Computed values

When pyrite-type MgSe2 (gap: G0W0, wavelength: 193, period: 100, width: 30, height: 150) is calculated with r²SCAN with the gap of G0W0@r²SCAN, with independent particles, the film refractive index at 193 nm is 2.74 and the film extinction coefficient at 193 nm is 1.26.